Simulation summary

formula	symmetry	case	method	remark	result
β-Si3N4(0001) with 6.0 NH2 and 6.0 NH per nm²	-	etch step (*N)2(*NH)Si(OCH3) + HCl(g) → (*N)2(*NH)SiCl + CH3OH(g) (HCl replacing OCH3), 1.50 nm² cell	HSE06-D3(BJ)//r2SCAN+rVV10 with a ωB97M-V cluster correction	not checked against measurements; a proton is already shared or passed in the adsorbed state	energy of adsorption before reaction (negative = favourable) -0.99 eV
Pca2₁ Hf0.5Zr0.5O2 with 6.25% Sc on cation sites and 3.12% Cl on anion sites	-	no applied stress, random alloy modelled by one Hf15Zr15Sc2O62Cl2 SQS, single-domain, axis convention: 1 the longest axis, 3 parallel to P on the fluorite-referenced branch	DFT-HSE06	not checked against measurements	elastic stiffness C44 87 GPa; elastic stiffness C55 78 GPa; elastic stiffness C66 116 GPa
a-In–Ga–Zn–O with cation ratio In:Ga:Zn = 1:1:4	-	Zn atom (neighbours O at 1.91, 1.92, 2.06 and 2.06 Å; nearest metal Ga at 2.86 Å; 6.32 Å from the defect) at an O vacancy holding one H (charge 0; as H on metal; the missing O was bonded to 2 Ga and 2 Zn; nearest metals Ga at 1.8 Å, Zn at 1.8 Å, Zn at 2.5 Å, Ga at 2.6 Å and Zn at 3.3 Å)	DFT-r2SCAN	not checked against measurements; a learned potential made the glass; it may ionize in a larger cell; the isotropic part lacks core polarization; this form is never the stable one in HSE06	⁶⁷Zn isotropic hyperfine parameter A_iso 16.1 MHz; smallest-magnitude principal value of the ⁶⁷Zn hyperfine tensor 15.5 MHz; ⁶⁷Zn hyperfine tensor eigenvalue of second-largest magnitude 15.7 MHz; principal value of A(⁶⁷Zn) with the largest magnitude 16.9 MHz
the transition state of the gas-phase ligand exchange NbH3Cp2 + SiH2Cl2 → NbH2Cp2Cl + SiH3Cl	-	singlet path	ωB97X-D3(BJ)	-	length of the Nb-H bond being cleaved 2.35 Å; Mayer bond order of the breaking Nb–H bond 0.18; length of the Si-Cl bond being cleaved 2.44 Å; Mayer bond order of the breaking Si–Cl bond 0.48; bond-forming Nb···Cl distance 2.85 Å; Mayer bond order of the forming Nb-Cl bond 0.50
the reaction HCHO* → HCO* + H* on Rh(111) precovered with 1.9 (Cp) per nm²	-	1.57 nm² cell	RPBE//rev-vdW-DF2	the clean surface's cell may differ in width	transition-state energy relative to that on the clean surface, both referenced to the gas phase 0.08 eV
V_Si near the interface of SiO2 on the 4H polytype of SiC, (1-100) face	-	1.0 Å deep in the 4H-SiC at interface 1, bonded to 3 C atoms and 1 O atoms	TASK	one site in one model; includes a wider rearrangement of the stack; its rebonding leaves an atom further out short of a bond; not converged with the cell's size; the same calculation in HSE06 missed its lab check	U_eff (q = -3) -0.31 eV
GaN(0001) with its top Ga layer fully capped by OH and H2O in a 3:1 ratio	-	adsorbed product of the step O-H* + Si2Cl6 → O-Si(SiCl3)Cl2* + HCl (SiCl3 = trichlorosilyl), adsorbed at a surface density of 0.95 × 10¹⁴ per cm²	r2SCAN on r2SCAN+rVV10 geometries	the slab has an unscreened polarization field; the surface is metastable, as it has a lower form; the product may have lower forms	ΔE_vac relative to the adsorbate-free surface 0.73 eV
wurtzite zinc(II) oxide	P63mc, no. 186	N-for-O substitution next to a Na-for-Zn substitution (NO–NaZn), charge +2, spin 1, about C1 symmetry, nucleus: Na with 3 O at 2.13 to 2.21 Å and 1 N at 2.77 Å, part of the defect, 2.77 Å from the atom with the most spin	DD-PBE0 on HSE06 geometries	-	²³Na nuclear quadrupole coupling constant -6.58 MHz; site spin magnetisation (Voronoi-cell integration) 0.006 electrons
orthorhombic hafnium disilicide	Cmcm, no. 63	freestanding (001) thin film (t = 1.09 nm), number of atomic layers N = 6	DFT-r2SCAN	not checked against measurements	per-atom excess energy E_exc vs. bulk (0 K) 0.285 eV/atom; energy relative to bulk, normalised to the nominal surface area (T = 0 K) 1.54 J m⁻²
hexagonal titanium silicocarbide	P63/mmc, no. 194	Rh-for-Ti substitution (RhTi), most stable of the symmetry-inequivalent sites	PBEsol on r2SCAN geometries	not checked against measurements	heat of solution of rhodium (references: bulk Rh and bulk Ti) 2.09 eV
4H-SiC(0001), with one OH on each top Si atom	-	band of the Si-O stretch of OH bonded to Si (the lower in wavenumber of 2 such; 11 modes per cell), 1.0 nm² cell	r2SCAN+rVV10	an idealized termination	ω_harm (intensity-weighted mean) 854 cm^-1; harmonic vibrational frequency upon H-to-D isotopic substitution 852 cm^-1
monoclinic gallia	-	Mg-for-Ga substitution next to a Mg-for-Ga substitution (MgGa–MgGa), charge +1, spin 3/2, on the Ga site with 6 O at a mean 2.00 Å and the Ga site with 6 O at a mean 2.00 Å, about C1 symmetry, nucleus: Ga with 4 O at 1.81 to 1.91 Å, 3.63 Å from the atom with the most spin	DD-PBE0 on HSE06 geometries	-	⁶⁹Ga quadrupole coupling constant 32.3 MHz; site spin magnetisation (Voronoi-cell integration) -0.005 electrons
1L-Ga2S3 (α-In2Se3 type)	-	-1% biaxial strain, single-domain P reversal at frozen lattice, initial state fourfold-metal down and sixfold-metal up, s is path length over all atoms	r2SCAN+rVV10	not checked against measurements	E − E_start at s = 1.97 Å 109.3 meV per 5-atom cell
the gas-phase oxidative addition Mo(EtCp)2 + CH3CH2I → Mo(C2H5)(EtCp)2I	-	-	transition-state theory with Eckart tunneling on PBE0-D3(BJ)//ωB97X-D3(BJ)	the same calculation in ωB97M-V missed its lab check on rates; needs a change of spin, so may be far slower; may be far slower at low pressure; a path in another spin may be far faster; backside and radical paths weren't searched	log10 of the high-pressure-limit rate constant (cm³ molecule⁻¹ s⁻¹) for the singlet pathway at 100 °C -24.0; log10 of the high-pressure-limit rate constant (cm³ molecule⁻¹ s⁻¹) for the singlet pathway at 200 °C -22.5; log10 of the high-pressure-limit rate constant (cm³ molecule⁻¹ s⁻¹) for the singlet pathway at 300 °C -21.6; log10 of the high-pressure-limit rate constant (cm³ molecule⁻¹ s⁻¹) for the singlet pathway at 400 °C -20.8
cubic gallium(III) arsenide	F-43m, no. 216	Sn_Ga at the As core of the 30° Shockley partial dislocation, Burgers vector 1/6⟨112⟩, line along ⟨110⟩, glide plane (111), core structure: glide set, with its core atoms paired along the line, one defect per 16.0 Å of line	DFT-r2SCAN	not checked against measurements; includes the potential of a charged line, which depends on the cell	ε(+1/-1) − E_VBM,bulk at the core 0.40 eV
bare tetragonal SrTiO3(001), TiO2-ended	-	ordered monolayer of the phosphonic acid C8H19O3P (R-PO(OH)2 → RPO3H* + H*, R = octyl, H* on a surface anion)	optB88-vdW on rev-vdW-DF2 geometries	not checked against measurements; a small difference, which magnifies errors; at one density or more, a proton has passed between the heads, so the equation gives their average form	differential reaction energy per molecule from 3.30 to 4.95 molecules/nm² (negative = favorable) -2.2 eV
polar o-ZrO2 with 6.25% of the cations replaced by Sn	-	film constrained in plane to the (001) net of the polar phase, biaxially strained by -2%, own lowest-energy orientation, alloy modeled by one Zr30Sn2O64 SQS	r2SCAN+rVV10	-	mean Bader charge on Sn atoms 2.59 e; mean Bader charge on Zr atoms 2.69 e; mean Bader charge on O atoms -1.34 e
trigonal tantalum heminitride	P-3m1, no. 164	free-standing [0001] NW (diameter 0.79 nm), modeled as a periodic Ta12N6 cell of 18 atoms	DFT-r2SCAN	not checked against measurements; magnetic here, unlike the bulk, perhaps spuriously	per-atom excess energy E_exc vs. bulk (0 K) 1.301 eV/atom; energy relative to bulk, normalised to the nominal surface area (T = 0 K) 3.08 J m⁻²
gallium zinc oxide (amorphous, 2 Ga per 1 Zn)	-	O atom (neighbours Ga at 1.87 Å (which has 4 O), Ga at 1.89 Å (4 O), Ga at 1.95 Å (5 O)), pristine, quenched model 4, 1 eV broadening, energies calibrated against the measured ZnO peak	r2SCAN with a full core hole	not checked against measurements; a learned potential made the glass	absolute height of the 1st of 2 peaks in the oxygen K-edge absorption spectrum 1.21 Mb; O K-edge XAS peak cross-section (peak 2 of 2) 0.95 Mb
clean monoclinic HfO2(-111) surface	-	surface Hf atom (bonded to 6 O, and to F of the adsorbate; 1.1 Å below the adsorbate-free surface's top heavy atom) beside intact adsorbed CHF3, adsorbed at a surface density of 0.76 × 10¹⁴ per cm²	r2SCAN ΔSCF on r2SCAN+rVV10 geometries	its lab check passed, but had no case like this; less sure for a transition metal in a compound	Hf 4f7/2 relative binding energy (substrate line set to zero) 0.30 eV; initial-state part of BE(Hf 4f7/2) − BE(substrate Hf 4f7/2) 0.20 eV; final-state (screening) contribution to the Hf 4f7/2 binding energy shift from the substrate line 0.10 eV
the aqueous cleavage of the Si-O bond of SiF3-OSi(OH)F2 (a cluster model of SiO2) by water	-	3 further explicit waters, in pure water, associative path	ωB97M-V/SMD//B3LYP-D4	this method missed its lab check	relative free energy of the product complex (PC) at 25 °C, with the sum of the isolated reactants set to zero -0.1 kJ mol⁻¹
gas-phase reaction In(OH)F2 + H2O → In(OH)2F + HF	-	-	collision-limit rate theory on CCSD(T)//ωB97X-D3(BJ)	the same calculation in ωB97M-V missed its lab check on rates; no saddle was found, and the real rate may be far lower	log10 of an upper limit on the rate constant (cm³ molecule⁻¹ s⁻¹) at 100 °C in the high-pressure limit -12.5; log10 of an upper limit on the rate constant (cm³ molecule⁻¹ s⁻¹) at 200 °C in the high-pressure limit -11.9; log10 of an upper limit on the rate constant (cm³ molecule⁻¹ s⁻¹) at 300 °C in the high-pressure limit -11.5; log10 of an upper limit on the rate constant (cm³ molecule⁻¹ s⁻¹) at 400 °C in the high-pressure limit -11.2
Sn segregated to the coincidence interface between Ru(0001) and O-terminated alpha-quartz SiO2(0001)	-	interfacial solute density of one atom per 0.82 nm², 13:4 surface cells in coincidence at 13.9°, SiO2 side strained by -0.9% and -0.9%	DFT-r2SCAN	this method missed its lab check; an idealized interface, with no sites tried inside the SiO2; the fracture surfaces are metastable; the bare oxygen-rich face may have a lower form	change in ideal work of separation per segregant atom, Rice-Wang thermodynamic model, segregant on the Ru fracture surface (negative if embrittling) -1.09 eV; change in work of separation per unit area (solute on the Ru fracture surface) -0.21 J m⁻²
reaction [CH3][N]1[Si]2[N]([CH3])[C]12[CH3]* → cyclo[C(CH3)N(CH3)SiN(CH3)]* on Ni/Si-terminated NiSi(010) (axes b < a < c)	-	-	RPBE//rev-vdW-DF2	further bonds break past the saddle; the top lies below the separated reactants or products	reaction barrier measured from the adsorbed reactant 0.35 eV